Simulation summary

Task: estimate the HSE12s result for Pt₂Co₄AlGa₅ (space group I4/mmm).
Answer: mean atomic volume 12.4 Å³/atom

Task: estimate the vdW-DF3-opt2 result for Cu2HgGeSe2Te2 (space group Fmm2) (-0.8% biaxial strain in the (010) plane).
Answer: density of states within about 0.2 eV of the Fermi energy 0.095 states/eV per atom

Q: What does DFT (PBEsol) give for CaCu₂Ag₂ (space group I4/mmm)?
A: The bulk modulus B is 81 GPa.

Q: What does r2SCAN+D3(BJ)-ATM give for YScGeO₅ (space group C2/c)?
A: The harmonic mean of the directional hole effective masses is 1.140 m_e.

Q: What does DFT (PBEsol) give for MgZn₂Sn₃O₆ (space group Fmm2)?
A: The total (electronic + ionic) dielectric constant is 10.6.

Task: estimate the DFT (PBEsol) result for SrRhGa (space group P4/nmm).
Answer: basal-plane ρλ 50.31 10⁻¹⁶ Ω m², ρ0λ along c 46.79 10⁻¹⁶ Ω m², Poisson's ratio from the Hill-averaged bulk and shear moduli 0.218, speed of sound (longitudinal, polycrystalline) 3.569 km/s, polycrystalline transverse sound velocity 2.143 km/s and θD from the mean sound velocity 247.4 K

Q: What does DFT (r2SCAN) give for WPdCo (space group Cmcm) (remark: without LO-TO splitting)?
A: The highest optical phonon frequency at Γ is 287 cm-1.

Task: estimate the DFT-LDA result for Mg₂TeS (space group Cm).
Answer: max. Γ phonon freq. (computed cell) 350.1 cm-1

Task: estimate the hybrid DFT (HSE06) result for GaAl3AsSb3 (space group P3m1) (+2.4% uniaxial strain along [0001]).
Answer: computed minimum direct energy gap 0.256 eV, strain energy per atom 5.702 meV/atom and σ (uniaxial, tension positive) 2.750 GPa

Q: What does DFT (PBEsol) give for HfP₂ (space group P6/mmm)?
A: The mean atomic volume is 15.7 Å³/atom.

Task: estimate the TPSSh result for BaCa₃Se₄ (space group Pm-3m).
Answer: computed band gap 2.66 eV

Task: estimate the SevenNet-0 (machine-learned potential) result for Hg₂MgSe₂Te (space group Immm) (remark: without LO-TO splitting).
Answer: highest optical phonon frequency at Γ 180 cm-1

Task: estimate the DFT (r2SCAN) result for Zn₅AuCu₂ (space group I4/mmm) (remark: doubtful: two programs disagree under PBEsol).
Answer: unit cell dimension c 7.536 angstrom

Q: What does DFT (PBEsol) give for SrMgZnGa₂ (space group I-4m2) (+1.5% biaxial strain parallel to (110), zero out-of-plane strain)?
A: The density of states within about 0.2 eV of the Fermi energy is 0.437 states/eV per atom, the strain energy per atom is 3.483 meV/atom and the mean biaxial stress (tension positive) is 1.682 GPa.

Q: What does r2SCAN+rVV10 give for Ca₂AlTaO₆ (space group Fm-3m)?
A: The harmonic mean of the directional hole effective masses is 1.132 m_e.

Q: What does DFT (r2SCAN) give for Al₂BAs₃ (space group P3m1) (pressure: 4.5 GPa) (remark: doubtful: two programs disagree under PBEsol)?
A: The c-axis lattice thermal conductivity at 300 K is 38.31 W/m·K.

Q: What does hybrid DFT (HSE06) give for Cd₄MgSe₄Te (space group Imm2)?
A: The ΔEf is -0.83 eV per atom.

Q: What does DFT (PBEsol) give for cubic perovskite CsHgF₃ ((111)-plane biaxial strain: -2.4%) (remark: doubtful)?
A: The harmonic mean of the directional hole effective masses is 0.839 m_e.

Q: What does CAM-B3LYP give for Pb2HgZn3O6 (space group P3m1)?
A: The computed minimum direct energy gap is 3.901 eV.

Task: estimate the rVV10 result for CaBr₄ (space group P-1) (remark: doubtful: it includes the strain energy of another functional's geometry).
Answer: ΔEf -1.54 eV per atom

Task: estimate the DFT (r2SCAN) result for ZrTaAlC (space group P63mc).
Answer: a-axis lattice constant 3.178 angstrom, unit cell dimension c 14.30 angstrom, volumetric mass density 8.258 g/cm^3, mean nearest-neighbour (NN) spacing 2.383 angstrom and minimum distance from Al to any other atom 2.882 angstrom

Task: estimate the hybrid DFT (HSE06) result for WMoRh₂ (space group Cmmm) (remark: doubtful).
Answer: ⟨vF⟩ 7.157 10⁵ m/s

Q: What does r2SCAN+D3(BJ) give for PNO2F6 (space group C2/m) (remark: doubtful: two programs disagree under rVV10)?
A: The mean atomic volume is 11.7 Å³/atom.

Task: estimate the EAM (force field) result for CoMoCu (space group P4/nmm).
Answer: C44 85.07 GPa and Poisson's ratio from the Hill-averaged bulk and shear moduli 0.327